Calculated properties

Within DFT (PBE), trigonal VWCO (space group P3m1) is found to have an elastic stiffness c44 of -46.29 GPa.

YSc4N5 (space group I4/m) (+1% biaxial strain in the (110) plane) was studied in DFT (PBEsol), where its atomic volume equals 12.0 Å³ per atom.

L10 PdPt was studied in DFT (PBE), where its average DOS within approximately ±0.2 eV of the Fermi level equals 1.819 states/eV per atom and its Fermi-surface average of v$_F$ equals 3.318 10⁵ m/s.

rhombohedral In$_2$AlGaO$_6$ (space group R3) (-3% biaxial strain in the (0001) plane) was studied in SevenNet-0 (machine-learned potential), where its total energy per atom referenced to zero strain equals 23.53 meV/atom and its average in-plane normal stress (+ tensile, − compressive) equals -11.65 GPa.

Within PBE+D3(BJ), hexagonal ordered W$_{0.5}$Mo$_{0.5}$Se$_2$ (space group P$\bar{6}$m2) is found to have a CBM effective mass of 0.49 mₑ.

Within DFT (PBEsol), monoclinic Li$_3$Co$_2$ZnO$_6$ (space group C2/m) (remark: doubtful) is found to have an average DOS within approximately ±0.4 eV of the Fermi level of 0.378 states/eV per atom and a spin polarisation near the Fermi level of -55.83 %.

Pd2Si (space group Fm-3m) was studied in DFT (PBE), where its ΔE$_f$ equals -0.61 eV atom⁻¹. When Pd2Si (P-62m) is measured, the formation enthalpy is -240 kJ/mol (298 K).

rhombohedral CuAlAsCl (space group R3m) was studied in DFT (PBEsol), where its calculated band gap equals 0.98 eV.

orthorhombic TaMnB$_2$ (space group Amm2) (+1.5% biaxial strain in the (010) plane, other dimensions held) was studied in DFT (PBEsol), where its mean nearest-neighbour (NN) spacing equals 2.054 Å, its min. B–1NN distance equals 1.818 Å and its maximum first-shell B–neighbour separation r$_{max}$ equals 1.818 Å.

Hf5Al2C3 (space group R-3m) was studied in DFT (PBEsol), where its atomic volume equals 15.5 Å³ per atom.

Within DFT (PBE), trigonal LaBi$_2$TiO$_6$ (space group P3m1) is found to have a ΔE$_f$ of -1.99 eV atom⁻¹.

rhombohedral ordered Cd$_{0.5}$Hg$_{0.5}$Se (space group R3m) was studied in DFT (PBEsol), where its crystallographic density D$_x$ equals 6.829 g/cm^3, its mean nearest-neighbour (NN) spacing equals 2.646 Å, its cell length a equals 4.331 Å, its c-axis length equals 21.15 Å and its minimum distance from Hg to any other atom equals 2.656 Å.

Within r2SCAN+rVV10, orthorhombic ordered Ge$_{0.5}$Si$_{0.5}$O$_2$ (space group P2$_1$2$_1$2) is found to have a calculated minimum vertical band gap of 4.093 eV.

Within AM05, trigonal MgZn$_3$Se$_2$Te$_2$ (space group P3m1) is found to have an atomic volume of 27.2 Å³ per atom.

Within DFT (PBEsol), a sheet of HfSe2 (+0.8% uniaxial strain in its plane, at right angles to a shortest lattice vector) (remark: without LO-TO splitting) is found to have a highest Γ-point phonon frequency of 226 1/cm.

cubic silica (space group Fd$\bar{3}$m) was studied in GW (G₀W₀@PBEsol), where its calculated band gap equals 8.62 eV. When SiO2 (amorphous) is measured, the band gap is 9.1 eV.